Computed values

* CCCH2CH2C(O)O adsorbed on Ir(100): optB88-vdW//rev-vdW-DF2 (remark: the same calculation in rev-vdW-DF2 missed its lab check) formation energy (against CH4(g), H2O(g) and H2(g)) 4.42 eV
* gaseous CrOBr, name: bromooxochromium: binary-encounter-Bethe (BEB) theory on G0W0 levels//ωB97X-D3(BJ) (remark: not checked against measurements) total electron-impact ionization cross section at 70 eV 9.15 Å², total electron-impact ionization cross section at 100 eV 9.04 Å², total electron-impact ionization cross section at 200 eV 7.46 Å², total electron-impact ionization cross section at 500 eV 4.57 Å², total electron-impact ionization cross section at 1000 eV 2.82 Å²